Calculated properties

1. HfSeTe, Cl_Te center in a sheet, dopant: Cl, 25%: DFT-PBE geometric thickness (center to center of the outermost atoms) 3.437 Å, ⟨d⟩ from the doped site to its 3 NNs 2.672 Å, ΔA_atom/A_atom -3.108 %
2. TiSe2, neutral Vac_Ti center in a sheet, 36-atom supercell: DFT-PBEsol geometric thickness (center to center of the outermost atoms) 3.128 Å, mean outward NN displacement Δr around the defect 0.015 Å, displacement d_max of the most displaced host atom 0.075 Å
3. Mg2SnBr6, neutral Vac_Mg center in a sheet, 27-atom supercell: DFT-PBE geometric thickness (center to center of the outermost atoms) 3.436 Å, mean outward NN displacement Δr around the defect 0.272 Å, displacement d_max of the most displaced host atom 0.589 Å
4. Zr, thin (111)-oriented layer, thickness ≈ 10 Å, Hf substituted for the outermost Zr: DFT-PBEsol geometric thickness (center to center of the outermost atoms) 7.452 Å, substituent–host nearest-neighbor distance in the film 3.009 Å
5. ordered GaSe0.875S0.125, neutral Ga_Se center (site 3 of 3) in a sheet, 32-atom supercell: DFT-PBEsol geometric thickness (center to center of the outermost atoms) 4.983 Å, mean outward NN displacement Δr around the defect 0.217 Å, displacement d_max of the most displaced host atom 0.272 Å
6. FeSe, As_Se center in a sheet, dopant: As, 25%: DFT-PBE geometric thickness (center to center of the outermost atoms) 2.889 Å, ⟨d⟩ from the doped site to its 4 NNs 2.326 Å
7. HfRu, thin (110)-oriented layer, thickness ≈ 11 Å, Li substituted for the outermost Hf: DFT-PBEsol (remark: doubtful) geometric thickness (center to center of the outermost atoms) 8.826 Å, substituent–host nearest-neighbor distance in the film 2.721 Å
8. Bi3SbTe6, neutral Sb_Te center (site 1 of 6) in a sheet, 20-atom supercell: DFT-PBE geometric thickness (center to center of the outermost atoms) 7.650 Å, mean outward NN displacement Δr around the defect -0.110 Å, displacement d_max of the most displaced host atom 0.132 Å
9. MoReS4, Bi substituting for Re in a sheet, under +1.6% of biaxial strain in its plane, 25% Bi: DFT-PBE geometric thickness (center to center of the outermost atoms) 3.327 Å, ⟨d⟩ from the doped site to its 6 NNs 2.728 Å, ΔA_atom/A_atom 0.000 %
10. Bi3SbSeTe5, neutral Vac_Te center (site 5 of 5) in a sheet, 20-atom supercell: DFT-r2SCAN geometric thickness (center to center of the outermost atoms) 7.500 Å, mean outward NN displacement Δr around the defect -0.097 Å, displacement d_max of the most displaced host atom 0.295 Å
11. PtSe2, In_Pt center in a sheet, dopant: In, 8.33%: DFT-PBEsol geometric thickness (center to center of the outermost atoms) 2.768 Å, ⟨d⟩ from the doped site to its 6 NNs 2.721 Å, ΔA_atom/A_atom 0.650 %
12. CuBr2, neutral Cu vacancy in a sheet, 36-atom cell: DFT-PBE geometric thickness (center to center of the outermost atoms) 3.383 Å, mean outward NN displacement Δr around the defect 0.130 Å, displacement d_max of the most displaced host atom 0.566 Å
13. Bi2Sb2SeTe5, neutral Vac_Te center (next to 2 Bi and 1 Sb) in a sheet, 20-atom supercell: DFT-PBEsol geometric thickness (center to center of the outermost atoms) 7.410 Å, mean outward NN displacement Δr around the defect -0.083 Å, displacement d_max of the most displaced host atom 0.164 Å
14. LuH2, thin (111)-oriented layer, thickness ≈ 14 Å, N substituted for the outermost H: DFT-PBE geometric thickness (center to center of the outermost atoms) 13.60 Å, substituent–host nearest-neighbor distance in the film 2.134 Å
15. TiAsCl, neutral Vac_As center in a sheet, 36-atom supercell: DFT-PBEsol geometric thickness (center to center of the outermost atoms) 3.094 Å, mean outward NN displacement Δr around the defect 0.177 Å, displacement d_max of the most displaced host atom 0.178 Å
16. W2MoS6, neutral Vac_W center (site 1 of 2) in a sheet, 27-atom supercell: DFT (LDA) geometric thickness (center to center of the outermost atoms) 3.123 Å, mean outward NN displacement Δr around the defect -0.020 Å, displacement d_max of the most displaced host atom 0.064 Å
17. C, B substituting for C in a sheet, 5.56% B: DFT-PBE geometric thickness (center to center of the outermost atoms) 0.000 Å, ⟨d⟩ from the doped site to its 3 NNs 1.495 Å, ΔA_atom/A_atom 1.896 %
18. Sc2SeTe2, neutral Te vacancy (6-fold site) in a sheet, 35-atom cell: DFT-PBEsol geometric thickness (center to center of the outermost atoms) 6.659 Å, mean outward NN displacement Δr around the defect 0.017 Å, displacement d_max of the most displaced host atom 0.071 Å
19. MoSeTe, Br_Te center (site 1 of 2) in a sheet, dopant: Br, 12.5%: DFT-r2SCAN geometric thickness (center to center of the outermost atoms) 3.934 Å, ⟨d⟩ from the doped site to its 3 NNs 2.602 Å, ΔA_atom/A_atom 0.033 %
20. MoTe2, neutral Mo vacancy in a sheet, 36-atom cell: DFT-PBE geometric thickness (center to center of the outermost atoms) 3.643 Å, mean outward NN displacement Δr around the defect -0.106 Å, displacement d_max of the most displaced host atom 0.113 Å
21. SrHfSe6, neutral Hf_Sr center in a sheet, 32-atom supercell: DFT-PBE geometric thickness (center to center of the outermost atoms) 8.581 Å, mean outward NN displacement Δr around the defect -0.268 Å, displacement d_max of the most displaced host atom 0.393 Å
22. InS, P_S center in a sheet, dopant: P, 12.5%: DFT-PBEsol geometric thickness (center to center of the outermost atoms) 5.093 Å, ⟨d⟩ from the doped site to its 3 NNs 2.483 Å, ΔA_atom/A_atom 2.879 %
23. ZnH2O2, neutral Vac_O center in a sheet, 35-atom supercell: DFT-PBE geometric thickness (center to center of the outermost atoms) 4.043 Å, mean outward NN displacement Δr around the defect -1.147 Å, displacement d_max of the most displaced host atom 1.147 Å
24. CoCl2, Li_Co center in a sheet, dopant: Li, 8.33%: DFT-PBEsol geometric thickness (center to center of the outermost atoms) 2.750 Å, ⟨d⟩ from the doped site to its 6 NNs 2.468 Å, ΔA_atom/A_atom -0.238 %
25. HfTiTe4, neutral Hf vacancy in a sheet, 36-atom cell: DFT-PBEsol geometric thickness (center to center of the outermost atoms) 3.604 Å, mean outward NN displacement Δr around the defect -0.119 Å, displacement d_max of the most displaced host atom 0.234 Å
26. GeSb2Te4, neutral Vac_Te center (next to 3 Ge and 3 Sb) in a sheet, 28-atom supercell: DFT-r2SCAN geometric thickness (center to center of the outermost atoms) 11.21 Å, mean outward NN displacement Δr around the defect -0.085 Å, displacement d_max of the most displaced host atom 0.468 Å
27. brucite H2MgO2 in P-3m1, atomically thin sheet, 2 monolayers: r2SCAN+rVV10 geometric thickness (center to center of the outermost atoms) 8.597 Å, mean interlayer d-spacing 4.617 Å
28. PdNb2S3Se3, neutral Nb vacancy (next to 4 S and 3 Se) in a sheet, 27-atom cell: DFT-r2SCAN geometric thickness (center to center of the outermost atoms) 3.423 Å, mean outward NN displacement Δr around the defect 0.038 Å, displacement d_max of the most displaced host atom 1.544 Å
29. W2MoS5Se, neutral S_W center (next to 5 S and 1 Se) in a sheet, 27-atom supercell: DFT-r2SCAN geometric thickness (center to center of the outermost atoms) 3.374 Å, mean outward NN displacement Δr around the defect 0.056 Å, displacement d_max of the most displaced host atom 0.129 Å
30. CaFCl, neutral Vac_Ca center (next to 6 Cl) in a sheet, 36-atom supercell: DFT-PBE geometric thickness (center to center of the outermost atoms) 11.19 Å, mean outward NN displacement Δr around the defect 0.163 Å, displacement d_max of the most displaced host atom 0.711 Å
31. In4TeSeS2, neutral Te_S center (site 1 of 2) in a sheet, 32-atom supercell: DFT-PBE geometric thickness (center to center of the outermost atoms) 5.922 Å, mean outward NN displacement Δr around the defect 0.075 Å, displacement d_max of the most displaced host atom 0.105 Å
32. GeCrTe3, neutral Te-on-Cr antisite in a sheet, 30-atom cell: DFT-r2SCAN geometric thickness (center to center of the outermost atoms) 3.749 Å, mean outward NN displacement Δr around the defect 0.242 Å, displacement d_max of the most displaced host atom 0.244 Å